formula, space group, functional, remark, ΔH_f [eV atom⁻¹]
K2MgI4, I4/mmm, PET-MAD-S 1.6 (machine-learned potential), -, -1.60
Au4BC, P4/mmm, HSE06, -, 1.29
Cu4 Ru1 Ti1, "F-43m, cubic", WC, -, -0.02
Al1 Sb4 Y3, "R3m, rhombohedral", r2SCAN, -, -0.64
Ag1 Bi3 S6, "P-1, triclinic", r2SCAN+D3(BJ), doubtful: it includes the strain energy of another functional's geometry, -0.31
Pt2 S3 Se1, "P-3m1, trigonal", rVV10, -, -0.44
As1 B1 In4 P2 Sb2, "Cm, monoclinic", PBEsol, -, -0.01
Ti2Al, I4/mmm, PBEsol, -, -0.27